First-principles data

compound & system & theory & remark & d_min(F_ads-Ru_surf) [Å] & largest change in silicon-fluorine bond length on adsorption [Å] \\
\hline
SiMe3F adsorbed on bare Ru(0001) & coverage 0.99 per nm², intact & r2SCAN+rVV10 & at best metastable, as a reacted form is lower in r2SCAN+rVV10 & 2.36 & 0.036 \\